Calculated properties

gamma-MnS (space group P63mc), at 1 GPa; DFT (r2SCAN) (remark: not the ground state); net moment 2.5 μB per atom
LaCoPtSi2 (space group P4/nmm), spins ferromagnetic; DFT (LDA); net moment 0.1 μB per atom
Fe₂Np (space group Fd3̄m, cubic); DFT-PBEsol; net moment 0.3 μB per atom [experimental value: saturation moment per atom 0.867 μB (cubic Laves phase (MgCu2 type), magnetization)]
CoFO₃V (space group Cmc2₁, orthorhombic); DFT (r2SCAN); net moment 0.0 μB per atom
Al₂Mn₃Sn (space group Cmmm, orthorhombic); DFT-PBEsol; net moment 1.1 μB per atom
Cu₃Ti₂ (space group P4/nmm, tetragonal); BLYP; net moment 0.1 μB per atom
AsCuFeS₆Sb (space group R3, rhombohedral); hybrid DFT (HSE06); net moment 0.1 μB per atom
BFe₃ (space group I4̄2m, tetragonal), (100) in-plane biaxial strain of -3.6%; HISS; net moment 2.0 μB per atom
Mn₂SrTe₃ (space group P3̄m1, trigonal); DFT (LDA) (remark: not the ground state); net moment 1.6 μB per atom
FeMnZn₄ (space group Immm, orthorhombic), shear strain of +1.12% between the [100] and [001] directions; DFT-PBEsol; net moment 0.9 μB per atom
Co4Cu5 (space group I4/mmm); DFT-PBEsol; net moment 0.7 μB per atom
K2CaMnV2O8 (space group P-3m1); N12; net moment 0.4 μB per atom